DFT results

When the gas-phase dissociation RhCp(CO)(N2) → RhCp(N2) + CO is calculated with PBE0-D3(BJ)//ωB97X-D3(BJ) (remark: not checked against measurements; a ground state's spin is unsure), the bond dissociation energy at 0 K is 2.26 eV.

When the reaction Ti(HCOO)4* + 4 H* (on O) → Ti vacancy holding 4 H + Ti(HCOO)4(g) at a top Ti atom (originally bonded to 5 O) on bare anatase TiO₂(101) (simulation cell with a 1.55 nm² cross-section parallel to the surface) is calculated with rev-vdW-DF2//r2SCAN+rVV10 (remark: not checked against measurements; the last uptake includes an O atom's return to its site), the desorption energy of the volatile etch product is 3.09 eV.

When an In atom (neighbours O at 2.10, 2.16, 2.17 and 2.36 Å; H at 1.85 Å; nearest metal Zn at 2.96 Å; 1.85 Å from the defect) at an O vacancy holding one H (charge -1; as H on metal; the missing O was bonded to 3 In and 1 Zn; nearest metals In at 1.7 Å, In at 2.0 Å, In at 2.3 Å, In at 3.5 Å and In at 3.9 Å) in a-InGaZnO (In:Ga:Zn = 10:1:1) is calculated with HSE06 ΔSCF on r2SCAN geometries (remark: not checked against measurements; a learned potential made the glass; it may ionize in a larger cell; metals trap two of the electrons, and in HSE06 such forms are almost never as stable as charge +1; without the cell's charged background, about 0.2 eV higher per unit of positive charge), the EB(In 3d) − ⟨EB(In 3d, defect-free film)⟩ is 0.19 eV.

When 2H-WS₂ (space group P63/mmc) with V replacing 4.17% of the W atoms (7.7×10²⁰ cm⁻³) (layered bulk, neutral dopants in a periodic supercell, undoped r2SCAN+rVV10 lattice parameters, without SOC) is calculated with LAK on r2SCAN+rVV10 geometries (remark: not checked against measurements), the center of the conduction-band V d level relative to the valence band edge is 1.79 eV, the minimum energy E_min of the V d-derived band in the CB (vs. VBM) is 1.28 eV, the upper edge of the V d level in the conduction band relative to the VBM is 2.32 eV, the occupied fraction of the conduction-band vanadium d level is 0.0 % and the fraction of the conduction-band V d level localized on V is 32 %.

We ran RPBE-D3//r2SCAN+rVV10 on BH₃ adsorbed on OH-terminated amorphous Al₂O₃ (7.2 OH nm⁻²) (intact molecule, surface coverage 0.90 nm^-2) (remark: not checked against measurements; one small patch, and a learned potential made the glass; counts from the monomer, though the vapour can be largely dimers; the surface is metastable, as it has a lower form; a bond of the surface opens) and found that its ΔE_ads (negative means binding) is -1.50 eV.

We ran RPBE//r2SCAN+rVV10 on the reaction H* + H* → H2(g) (recombinative desorption) at neighbouring atoms of two dimers in one row (Si-H and Sn-H) on otherwise clean Si(001)-(2×1) surface (cell cross-section 2.36 nm² parallel to the surface) (remark: r2SCAN+rVV10 missed its lab check on barriers; a state with two lone dangling bonds may have a lower, spin-polarized form) and found that its activation energy Ea is 1.19 eV and its reverse barrier from the adsorbed products is 0.43 eV.

We ran PBEsol on HSE06 geometries on a substitutional copper impurity at the indium site in cubic In₂O₃ (charge 0, spin 1, on the In site with 6 O at a mean 2.18 Å, about S6 symmetry, nucleus: O with 1 Cu at 2.06 Å and 3 In at 2.16 to 2.22 Å, 2.06 Å from the atom with the most spin, mean of 6 alike) and found that its isotropic part of the ¹⁷O hyperfine tensor is -19.3 MHz, its electron–nuclear dipolar coupling constant T for ¹⁷O (A∥ = A_iso + 2T) is -12.7 MHz, its eQV_zz/h at the ¹⁷O nucleus is -2.97 MHz and its Voronoi spin population of the atom is 0.159 electrons.

We ran rev-vdW-DF2 on the dissociation of adsorbed CH₃CHC into adsorbed CH₂CHC and adsorbed H on the Ru/Si-terminated (110) surface of CsCl-type RuSi and found that its C-H bond length in the transition state (breaking bond) is 1.73 Å, its imaginary frequency of the transition state (magnitude, rigid slab) is 777 1/cm, its net Bader charge of the adsorbate at the transition state is -1.08 e and its zero-point vibrational energy correction to the forward reaction barrier is -0.20 eV.

We ran transition-state theory on r2SCAN+rVV10 on the reaction Be (adatom) + Al (top layer) → Be (top layer) + Al (adatom) (an adatom's exchange into the top layer) on clean AlN(101̄0) surface (cell cross-section 1.23 nm² parallel to the surface) (remark: not checked against measurements) and found that its log₁₀ of the first-order rate constant for barrier crossing at 1100 °C, in s⁻¹ is 8.9, its log₁₀ of the first-order rate constant for barrier crossing at 1350 °C, in s⁻¹ is 9.5 and its log₁₀ of the first-order rate constant for barrier crossing at 1600 °C, in s⁻¹ is 10.0.

We ran RPBE on rescaled r2SCAN geometries on an isolated [100] nanowire with a diameter of 1.65 nm, made of MoSi₂ [I4/mmm, no. 139] (modeled as a periodic Mo₁₇Si₃₄ cell of 51 atoms) (remark: functionals differ widely on its moments; its moments gain little, and may vanish with more k-points) and found that its maximum atomic magnetic moment is 0.00 μB.

When w-Al₀.₈₃Sc₀.₁₇N with mutually compensating cation and nitrogen vacancies (4.17% and 4.17% of the respective sublattices) (zero stress, one Al₃₈Sc₈N₄₆ special quasirandom structure (SQS)) is calculated with HSE06 on r2SCAN+rVV10 geometries (remark: this method missed its lab check), the theoretical bandgap (counting any defect levels) is 1.83 eV.

We ran HSE06 on r2SCAN+rVV10 geometries on a freestanding HfO₂ membrane with (001) faces and 6 cation layers, derived from the tetragonal P42/nmc polymorph (top and bottom surfaces each with 2 H₂O added per 25 Å², Miller indices of the 3.6 × 3.6 × 5.2 Å cell) (remark: not checked against measurements; the film left that phase as it relaxed, and what it became depends on the search; sensitive to the arrangement of H) and found that its absolute difference in E_vac between the top and bottom surfaces is 0.83 eV.

When CH₃CHCH₂(ads) → CH₃CHCH(ads) + H(ads) on Al-terminated θ-phase CuAl₂(001) is calculated with r2SCAN+rVV10//rev-vdW-DF2 (remark: not checked against measurements), the ΔEr (each adsorbed species calculated separately) is 0.20 eV.

When cleavage on the (11-20) plane of WC [P-6m2] (WC-type structure, cut between atomic planes 1.46 Å apart, with W and C outermost on both sides) is calculated with RPBE on rescaled r2SCAN geometries (remark: not checked against measurements), the relaxed work of separation W_sep in the 1×1 surface cell (both surfaces combined) is 7.02 J m-2, the rigid W_sep (both faces together, unrelaxed) is 8.05 J m-2 and the maximum traction under rigid separation (estimated at the r2SCAN peak-traction opening) is 64.2 GPa.

When an O vacancy near an interface of the HfO₂/SiO₂/Si(001) stack (0.1 Å into the amorphous SiO2 from interface 3, the second interface of SiO2 with HfO2, total charge +1, reaction: H in the O vacancy → the vacancy + H on a nearby anion) is calculated with HSE06 hybrid DFT (remark: one path at one site in one model; not checked against measurements), the activation barrier in the forward direction is 2.10 eV, the reverse activation energy is 0.20 eV and the ΔE = E_final − E_initial is 1.90 eV.

When an O atom (bonded to 1 In, 1 Ga and 2 Zn; 3.27 Å from the defect) at an O vacancy holding one H (charge +1; as H on metal; the missing O was bonded to 1 In, 1 Ga and 1 Zn; nearest metals Ga at 1.8 Å, In at 2.3 Å, Zn at 2.6 Å, Ga at 3.3 Å and Zn at 3.5 Å) in a-InGaZnO (In:Ga:Zn = 2:1:1) is calculated with HSE06 on r2SCAN geometries (remark: such values missed their lab check; a learned potential made the glass), the ¹⁷O QCC (C_Q) is 3.76 MHz.